DFT results

At the PBEsol level, chromium tin oxide (CrSnO2) [P63/mmc, no. 194] (+0.75% (11-20) biaxial strain) shows a magnetization M of 0.73 μ_B/atom.
According to r2SCAN, titanium niobium tin arsenide (TiNbSn2As2) [P4mm, no. 99] has a N(E) within ~0.2 eV of EF of 0.295 states/eV per atom.
According to HSE06, ordered Ta0.5Nb0.5As [Pc, no. 7] has a theoretical Eg of 0.00 eV.
According to LDA, LaRh2NiB [P4/mmm] has a volume per atom of 14.2 A^3/atom.